Q: What does harmonic transition-state theory on RPBE//rev-vdW-DF2 give for Zn(C2H5)* dissociation into Zn* and C2H5* on W(110)?
A: The log10 of the forward rate constant in s⁻¹ (200 °C) is 5.2, the log10 of the forward rate constant in s⁻¹ (300 °C) is 6.3, the log10 of the forward rate constant in s⁻¹ (400 °C) is 7.1 and the log10 of the backward rate constant in s⁻¹ (300 °C, per site at unit coverages) is 6.1.

Q: What does harmonic transition-state theory on r2SCAN+rVV10//rev-vdW-DF2 give for Co(CO)3(NO)* → Co(CO)3* + NO* on O-precovered, Si-terminated CoSi2(111) (2.7 O/nm²) (1.12 nm² cell) (remark: the same calculation in rev-vdW-DF2 missed its lab check on clean surfaces' barriers; the surface itself rearranges; DFT didn't follow the whole path)?
A: The log10 of the forward rate constant in s⁻¹ (200 °C) is 5.4, the log10 of the forward rate constant in s⁻¹ (300 °C) is 6.6, the log10 of the forward rate constant in s⁻¹ (400 °C) is 7.4, the log10 of the backward rate constant in s⁻¹ (300 °C, per site at unit coverages) is -11.1 and the log10 of the reaction probability per collision from the gas (300 °C, if the layer doesn't block it) is -5.3.

Task: estimate the harmonic transition-state theory on RPBE//rev-vdW-DF2 result for CH3CO* → CH3C* + O* on Ru(10-11).
Answer: log10 of the forward rate constant in s⁻¹ (200 °C) 7.3, log10 of the forward rate constant in s⁻¹ (300 °C) 8.3, log10 of the forward rate constant in s⁻¹ (400 °C) 9.0 and log10 of the backward rate constant in s⁻¹ (300 °C, per site at unit coverages) -2.5

Q: What does harmonic transition-state theory on rev-vdW-DF2 give for the elementary step SiI2* → SiI* + I* on the Ni-terminated (100) surface of δ-Ni2Si (axes b < a < c) (remark: this method missed its lab check on barriers; a bond is so stretched that an adsorbate may be little more than its pieces; the saddle has no imaginary mode on a rigid slab)?
A: The log10 of the forward rate constant in s⁻¹ (200 °C) is 12.1, the log10 of the forward rate constant in s⁻¹ (300 °C) is 12.1, the log10 of the forward rate constant in s⁻¹ (400 °C) is 12.1 and the log10 of the backward rate constant in s⁻¹ (300 °C, per site at unit coverages) is 8.9.

Task: estimate the harmonic transition-state theory on rev-vdW-DF2 result for CCHCHC(C)O* → CCHCHCC* + O* on Ir(211) (remark: this method missed its lab check on barriers; the barrier may be far too high, as the path may not begin at the reactant's lowest pose).
Answer: log10 of the forward rate constant in s⁻¹ (200 °C) -2.6, log10 of the forward rate constant in s⁻¹ (300 °C) 0.2, log10 of the forward rate constant in s⁻¹ (400 °C) 2.2 and log10 of the backward rate constant in s⁻¹ (300 °C, per site at unit coverages) -2.0

Task: estimate the harmonic transition-state theory on rev-vdW-DF2 result for the surface step MoBr4* + Si* ⟶ MoBr3* + SiBr* on Mo3Si(110) terminated by Si (remark: this method missed its lab check on barriers; the saddle has no imaginary mode on a rigid slab; the barrier may be too low, as DFT didn't follow the whole path).
Answer: log10 of the forward rate constant in s⁻¹ (200 °C, per site at unit coverages) 7.6, log10 of the forward rate constant in s⁻¹ (300 °C, per site at unit coverages) 8.5, log10 of the forward rate constant in s⁻¹ (400 °C, per site at unit coverages) 9.1 and log10 of the backward rate constant in s⁻¹ (300 °C, per site at unit coverages) 5.3

Task: estimate the harmonic transition-state theory on rev-vdW-DF2 result for the reaction H2* + Cl* → HCl* + H* on Al-terminated γ-TiAl(110) (remark: this method missed its lab check on barriers; a lower path, on which other bonds change too, may exist).
Answer: log10 of the forward rate constant in s⁻¹ (200 °C, per site at unit coverages) -4.6, log10 of the forward rate constant in s⁻¹ (300 °C, per site at unit coverages) -1.9, log10 of the forward rate constant in s⁻¹ (400 °C, per site at unit coverages) -0.1 and log10 of the backward rate constant in s⁻¹ (300 °C, per site at unit coverages) 5.0

Q: What does harmonic transition-state theory on rev-vdW-DF2 give for the reaction Ru(C6H6)* → Ru(cyclo[CCHCHCHCHCH])* + H* on Ru/Si-terminated CsCl-type RuSi(110) (remark: this method missed its lab check on barriers)?
A: The log10 of the forward rate constant in s⁻¹ (200 °C) is -4.2, the log10 of the forward rate constant in s⁻¹ (300 °C) is -1.3, the log10 of the forward rate constant in s⁻¹ (400 °C) is 0.7 and the log10 of the backward rate constant in s⁻¹ (300 °C, per site at unit coverages) is 9.3.

Task: estimate the harmonic transition-state theory on r2SCAN+rVV10//rev-vdW-DF2 result for the decomposition of chemisorbed or physisorbed CH3CH2CH2C to surface-bound CH3CH2CHC and H on Co/Si-terminated CoSi(100) (remark: the same calculation in rev-vdW-DF2 missed its lab check on barriers; the slab's lower magnetic state isn't used).
Answer: log10 of the forward rate constant in s⁻¹ (200 °C) 6.8, log10 of the forward rate constant in s⁻¹ (300 °C) 8.1, log10 of the forward rate constant in s⁻¹ (400 °C) 8.9 and log10 of the backward rate constant in s⁻¹ (300 °C, per site at unit coverages) 10.8

Task: estimate the harmonic transition-state theory on RPBE//rev-vdW-DF2 result for the reaction AlCpCl* → AlCl* + (Cp)* on Al-terminated Al3Ta(110).
Answer: log10 of the forward rate constant in s⁻¹ (200 °C) 5.5, log10 of the forward rate constant in s⁻¹ (300 °C) 6.8, log10 of the forward rate constant in s⁻¹ (400 °C) 7.7 and log10 of the backward rate constant in s⁻¹ (300 °C, per site at unit coverages) 9.7

Task: estimate the harmonic transition-state theory on RPBE//rev-vdW-DF2 result for the reaction SiH3Cl* → SiH3* + Cl* on Si-terminated NbSi2(10-12).
Answer: log10 of the forward rate constant in s⁻¹ (200 °C) 10.0, log10 of the forward rate constant in s⁻¹ (300 °C) 10.4, log10 of the forward rate constant in s⁻¹ (400 °C) 10.7, log10 of the backward rate constant in s⁻¹ (300 °C, per site at unit coverages) 6.0 and log10 of the reaction probability per collision from the gas (300 °C) -4.5

Task: estimate the harmonic transition-state theory on r2SCAN+rVV10//rev-vdW-DF2 result for the reaction Rh(hfac)* + O* → Rh(CF3C(O)CC(CF3)O)* + OH* on Rh(211) (hfac: hexafluoroacetylacetonate) (remark: the same calculation in rev-vdW-DF2 missed its lab check on barriers; the slab's lower magnetic state isn't used).
Answer: log10 of the forward rate constant in s⁻¹ (200 °C, per site at unit coverages) -7.5, log10 of the forward rate constant in s⁻¹ (300 °C, per site at unit coverages) -3.8, log10 of the forward rate constant in s⁻¹ (400 °C, per site at unit coverages) -1.3 and log10 of the backward rate constant in s⁻¹ (300 °C, per site at unit coverages) -5.1

Task: estimate the harmonic transition-state theory on optB88-vdW//rev-vdW-DF2 result for the reaction PF2* → PF* + F* on Si-terminated hexagonal MoSi2(10-11) (remark: the same calculation in rev-vdW-DF2 missed its lab check on barriers; the surface itself rearranges).
Answer: log10 of the forward rate constant in s⁻¹ (200 °C) 6.1, log10 of the forward rate constant in s⁻¹ (300 °C) 7.2, log10 of the forward rate constant in s⁻¹ (400 °C) 8.1 and log10 of the backward rate constant in s⁻¹ (300 °C, per site at unit coverages) 3.8

Task: estimate the harmonic transition-state theory on RPBE//rev-vdW-DF2 result for the reaction SiO* → O* + Si* on Mo(110) precovered with 16.9 Si per nm² (1.12 nm² cell) (remark: the barrier may be too high, as the path starts above the reactants' lowest state).
Answer: log10 of the forward rate constant in s⁻¹ (200 °C) 6.1, log10 of the forward rate constant in s⁻¹ (300 °C) 7.3, log10 of the forward rate constant in s⁻¹ (400 °C) 8.1 and log10 of the reaction probability per collision from the gas (300 °C) 0.0

Q: What does harmonic transition-state theory on rev-vdW-DF2 give for the reaction CH3C* → CH2C* + H* on Ni(111) (remark: this method missed its lab check on barriers)?
A: The log10 of the forward rate constant in s⁻¹ (200 °C) is 4.1, the log10 of the forward rate constant in s⁻¹ (300 °C) is 5.6, the log10 of the forward rate constant in s⁻¹ (400 °C) is 6.6 and the log10 of the backward rate constant in s⁻¹ (300 °C, per site at unit coverages) is 7.3.

Q: What does harmonic transition-state theory on RPBE//rev-vdW-DF2 give for CNH2* → NH2* + C* on the Mo/N-terminated β-Mo2N(001) surface?
A: The log10 of the forward rate constant in s⁻¹ (200 °C) is 8.1, the log10 of the forward rate constant in s⁻¹ (300 °C) is 9.0, the log10 of the forward rate constant in s⁻¹ (400 °C) is 9.7 and the log10 of the backward rate constant in s⁻¹ (300 °C, per site at unit coverages) is 1.4.

Q: What does harmonic transition-state theory on r2SCAN+rVV10//rev-vdW-DF2 give for SiHN(CH3)2* dissociation to SiN(CH3)2* + H* on Si-terminated PtSi(011) (cell axes ordered b < a < c) (remark: the same calculation in rev-vdW-DF2 missed its lab check on barriers)?
A: The log10 of the forward rate constant in s⁻¹ (200 °C) is 6.8, the log10 of the forward rate constant in s⁻¹ (300 °C) is 7.9, the log10 of the forward rate constant in s⁻¹ (400 °C) is 8.7 and the log10 of the backward rate constant in s⁻¹ (300 °C, per site at unit coverages) is 6.2.

Task: estimate the harmonic transition-state theory on rev-vdW-DF2 result for the reaction hfac* → CF2C(O)CHC(CF3)O* + F* on Al-terminated θ-CuAl2(001) (hfac: hexafluoroacetylacetonate) (remark: this method missed its lab check on barriers; the surface itself rearranges).
Answer: log10 of the forward rate constant in s⁻¹ (200 °C) 9.0, log10 of the forward rate constant in s⁻¹ (300 °C) 9.8 and log10 of the forward rate constant in s⁻¹ (400 °C) 10.4

Task: estimate the harmonic transition-state theory on r2SCAN+rVV10//rev-vdW-DF2 result for the formation of Co(TMEDA)Cl* and AlH(CH3)2Cl* from Co(TMEDA)Cl2* and AlH(CH3)2* over Al/Co-terminated CoAl(110) (tmeda: tetramethylethylenediamine) (remark: the same calculation in rev-vdW-DF2 missed its lab check on barriers; the energy of spin polarization is rev-vdW-DF2's; may be too high, as its change with spin is borrowed; only an estimate, as no saddle converged; the slab's lower magnetic state isn't used; further bonds break past the saddle).
Answer: log10 of the forward rate constant in s⁻¹ (200 °C, per site at unit coverages) 9.1, log10 of the forward rate constant in s⁻¹ (300 °C, per site at unit coverages) 9.3, log10 of the forward rate constant in s⁻¹ (400 °C, per site at unit coverages) 9.5 and log10 of the backward rate constant in s⁻¹ (300 °C, per site at unit coverages) 4.8

Q: What does harmonic transition-state theory on r2SCAN+rVV10//rev-vdW-DF2 give for CHNH2* dissociation into CNH2* and H* on the Si-terminated C49-TiSi2(021) surface (a < c < b) (remark: the same calculation in rev-vdW-DF2 missed its lab check on barriers)?
A: The log10 of the forward rate constant in s⁻¹ (200 °C) is 4.3, the log10 of the forward rate constant in s⁻¹ (300 °C) is 5.9, the log10 of the forward rate constant in s⁻¹ (400 °C) is 7.0 and the log10 of the backward rate constant in s⁻¹ (300 °C, per site at unit coverages) is 5.4.

Task: estimate the harmonic transition-state theory on rev-vdW-DF2 result for splitting of CH2CH* into CH2* + CH* on the mixed nitrogen/titanium-terminated TiN(100) surface (remark: this method missed its lab check on barriers).
Answer: log10 of the forward rate constant in s⁻¹ (200 °C) -10.7, log10 of the forward rate constant in s⁻¹ (300 °C) -6.7, log10 of the forward rate constant in s⁻¹ (400 °C) -3.9 and log10 of the backward rate constant in s⁻¹ (300 °C, per site at unit coverages) 8.3

Task: estimate the harmonic transition-state theory on optB88-vdW//rev-vdW-DF2 result for CH3C(N)NH2* → CH3C(N)NH* + H* on Co(0001) (remark: the same calculation in rev-vdW-DF2 missed its lab check on barriers).
Answer: log10 of the forward rate constant in s⁻¹ (200 °C) 2.8, log10 of the forward rate constant in s⁻¹ (300 °C) 4.4, log10 of the forward rate constant in s⁻¹ (400 °C) 5.6 and log10 of the backward rate constant in s⁻¹ (300 °C, per site at unit coverages) 4.2

Q: What does harmonic transition-state theory on RPBE//rev-vdW-DF2 give for the reaction SiBr3Cl* → SiBr2Cl* + Br* on Si-terminated ZrSi2(021) (axes c < a < b) (remark: the reactant is unbound in this method, so this means little)?
A: The log10 of the forward rate constant in s⁻¹ (200 °C) is 9.2, the log10 of the forward rate constant in s⁻¹ (300 °C) is 9.9 and the log10 of the forward rate constant in s⁻¹ (400 °C) is 10.3.

Q: What does harmonic transition-state theory on rev-vdW-DF2 give for SiI2(a) → SiI(a) + I(a) on the Si-terminated (10-12) face of TaSi2 (remark: this method missed its lab check on barriers)?
A: The log10 of the forward rate constant in s⁻¹ (200 °C) is 12.5, the log10 of the forward rate constant in s⁻¹ (300 °C) is 12.5, the log10 of the forward rate constant in s⁻¹ (400 °C) is 12.5 and the log10 of the reaction probability per collision from the gas (300 °C) is 0.0.